formula & case & functional & remark & result \\
\hline
CCCHCO* fragmentation step giving CHCO* + C2* on an Mo(110) slab & - & harmonic transition-state theory on optB88-vdW//rev-vdW-DF2 & the same calculation in rev-vdW-DF2 missed its lab check on barriers & log10 k$_{fwd}$ (s⁻¹) at 200 °C 5.0; log10 k$_{fwd}$ (s⁻¹) at 300 °C 6.5; log10 k$_{fwd}$ (s⁻¹) at 400 °C 7.5; log10 of the backward rate constant in site⁻¹ s⁻¹ at 300 °C and unit coverages 0.3 \\
reaction Ru(chd)(CO)3* → Ru(chd)(CO)2* + CO* on Ru(0001) precovered with 1.3 chd per nm² & 1.59 nm² cell, chd: 1,3-cyclohexadiene & harmonic transition-state theory on RPBE//rev-vdW-DF2 & the search may have missed a lower arrangement of the layer; may be too fast, as any rise to the separated fragments isn't counted & log10 k$_{fwd}$ (s⁻¹) at 200 °C 11.5; log10 k$_{fwd}$ (s⁻¹) at 300 °C 11.9; log10 k$_{fwd}$ (s⁻¹) at 400 °C 12.2; log10 of the reactive sticking coefficient at 300 °C, neglecting site blocking by the layer -1.6 \\